Simulation summary

formula; space group; case; theory; remark; result
Ge3C; P63mc; +2.25% biaxial strain in the (0001) plane; MACE-MPA-0 (machine-learned potential); -; "strain energy 9.564 meV per atom; ⟨σ∥⟩ (tension positive) 3.914 GPa"
CsCl-type RuSi; -; biaxial ε∥ = -2%, (001) plane; optB88-vdW; -; "strain energy 18.05 meV per atom; ⟨σ∥⟩ (tension positive) -11.43 GPa"
Cd₄SSe₂Te; Pmm2; -1% [010] uniaxial strain; optB88-vdW; -; "strain energy 0.357 meV per atom; uniaxial stress (+ tensile, − compressive) -0.386 GPa"
AuIn₂Sn₂; C2/c; uniaxial ε_[001] = +3.6%, ε⊥ = 0; PBE; doubtful; strain energy 6.354 meV per atom
CoPt3Ni2Cu6; Pmm2; +2.4% biaxial strain in the (100) plane, other dimensions held; PET-OMat-S (machine-learned potential); -; "strain energy 16.23 meV per atom; ⟨σ∥⟩ (tension positive) 8.070 GPa"
SnSiGe₂; R3m; -2.4% [0001] uniaxial strain; PET-MAD-S 1.6 (machine-learned potential); -; "strain energy 4.879 meV per atom; uniaxial stress (+ tensile, − compressive) -2.645 GPa"
SnO; -; sheet, +1% uniaxial strain along a shortest lattice vector; PBEsol; -; "strain energy -0.043 meV per atom; uniaxial stress as force per unit width (positive for tension) -0.064 N/m"
SnGe; P63mc; -1.6% uniaxial strain along [11-20]; LDA; -; "strain energy 2.275 meV per atom; uniaxial stress (+ tensile, − compressive) -1.673 GPa"
Co₂HfSi₂; I4/mmm; biaxial ε∥ = -3%, (001) plane; MACE-MPA-0 (machine-learned potential); -; "strain energy 21.05 meV per atom; ⟨σ∥⟩ (tension positive) -8.747 GPa"
GeSi₇C₈; P3m1; -1% [0001] uniaxial strain; PET-OMAD-S+D3(BJ) (machine-learned potential); -; "strain energy 1.666 meV per atom; uniaxial stress (+ tensile, − compressive) -5.204 GPa"
Li₅SbO₅; C2/m; uniaxial ε_[001] = +3%, ε⊥ = 0; PBEsol; -; "strain energy 4.914 meV per atom; uniaxial stress (+ tensile, − compressive) 5.746 GPa"
LaYS₃; P3m1; +1% [112̄0] uniaxial strain; MACE-MPA-0+D3(BJ) (machine-learned potential); -; "strain energy 0.196 meV per atom; uniaxial stress (+ tensile, − compressive) 0.264 GPa"
ScIn₂N₃; Cmc2₁; uniaxial ε_[001] = +1%, ε⊥ = 0; MACE-MPA-0 (machine-learned potential); -; "strain energy 0.812 meV per atom; uniaxial stress (+ tensile, − compressive) 1.655 GPa"
A-La₂O₃; -; biaxial ε∥ = +3%, (0001) plane; PW91; -; "strain energy 19.67 meV per atom; ⟨σ∥⟩ (tension positive) 5.911 GPa"
Ni₆GaAl; P4/mmm; biaxial ε∥ = -3%, (001) plane; PET-OMat-S (machine-learned potential); -; "strain energy 15.16 meV per atom; ⟨σ∥⟩ (tension positive) -7.747 GPa"
rock-salt InTe; -; biaxial ε∥ = -2.4%, (001) plane; PET-OMat-S (machine-learned potential); -; "strain energy 9.871 meV per atom; ⟨σ∥⟩ (tension positive) -2.252 GPa"
CoAg₂Cu; Ama2; -2% [010] uniaxial strain; SevenNet-l3i5 (machine-learned potential); -; "strain energy 1.226 meV per atom; uniaxial stress (+ tensile, − compressive) -1.295 GPa"
Hg₆SSe₂Te₃; P3m1; +3.6% shear, axes [0001] and [11̄00]; PBEsol; -; "strain energy 1.555 meV per atom; shearing stress 0.440 GPa"
InBSb2; P-4m2; -1% biaxial strain in the (001) plane; PET-OMAD-S (machine-learned potential); -; "strain energy 1.109 meV per atom; ⟨σ∥⟩ (tension positive) -0.725 GPa"
Pb2HfNbO6; P4/mmm; -1.5% biaxial strain in the (001) plane; PET-MAD-S 1.6 (machine-learned potential); -; "strain energy 7.426 meV per atom; ⟨σ∥⟩ (tension positive) -5.977 GPa"
CuAu-I ordered InGaAs2; P-4m2; +1.5% biaxial strain in the (001) plane, other dimensions held; r2SCAN; -; "strain energy 4.871 meV per atom; ⟨σ∥⟩ (tension positive) 2.009 GPa"
TaVN₂; P6̄; uniaxial ε_[11̄00] = +1.5%, ε⊥ = 0; PBEsol; -; "strain energy 3.303 meV per atom; uniaxial stress (+ tensile, − compressive) 7.346 GPa"
RuCoNi₂Si₈; R3̄m; biaxial ε∥ = +1.2%, (112̄0) plane; MACE-MPA-0 (machine-learned potential); -; "strain energy 2.374 meV per atom; ⟨σ∥⟩ (tension positive) 2.269 GPa"
Au₂CuSn₃; Cm; -3% biaxial strain in (010), no Poisson relaxation; PET-OMat-S (machine-learned potential); -; "strain energy 23.66 meV per atom; ⟨σ∥⟩ (tension positive) -6.022 GPa"
cubic Rb₃Bi; -; +1.6% [110] uniaxial strain; PET-OMAD-S (machine-learned potential); -; "strain energy -0.228 meV per atom; uniaxial stress (+ tensile, − compressive) 0.052 GPa"
Ti3V2Si3; P63/mcm; +3% biaxial strain in the (10-10) plane, other dimensions held; CHGNet 0.3.0 (machine-learned potential); -; "strain energy 24.89 meV per atom; ⟨σ∥⟩ (tension positive) 9.024 GPa"
HfTi₂Ta₃N₆; Pmm2; -0.75% [001] uniaxial strain; CHGNet 0.3.0 (machine-learned potential); -; "strain energy 0.179 meV per atom; uniaxial stress (+ tensile, − compressive) -0.706 GPa"
GaB₅As₆; Pmm2; -1% [001] uniaxial strain; GFN1-xTB (tight binding); -; "strain energy 0.837 meV per atom; uniaxial stress (+ tensile, − compressive) -1.828 GPa"
Zn4S3Se; P3m1; +0.5% biaxial strain in the (0001) plane; AM05; -; "strain energy 0.343 meV per atom; ⟨σ∥⟩ (tension positive) 0.550 GPa"
SnSb₂Se₂Te₂; -; free-standing 2D crystal, uniaxial ε = +1.6% along the shortest lattice translation; PET-OMAD-S (machine-learned potential); -; "strain energy 0.817 meV per atom; uniaxial stress as force per unit width (positive for tension) 0.759 N/m"
NaNbO₃; R3m; +1.5% biaxial strain in (0001), no Poisson relaxation; PBE+D3(BJ)-ATM+SOC; -; "strain energy 5.767 meV per atom; ⟨σ∥⟩ (tension positive) 4.672 GPa"
Pd₃HgCd₃Sn; Pm; biaxial ε∥ = -2%, (100) plane; PBE; doubtful; strain energy 7.317 meV per atom